DFT results

HISS predicts that a (001)-oriented surface of Ti₂Ge [I4/mmm, no. 139] (d_slab = 14.3 Å) (remark: doubtful: it includes the strain energy of another functional's geometry) has a surface energy of 1.70 J/m2.

optB88-vdW predicts that a (0001)-oriented surface of Co₂Sn₃ [P6₃/mmc, no. 194] (d_slab = 18.9 Å) (remark: doubtful: it includes the strain energy of another functional's geometry) has a surface energy of 0.79 J/m2.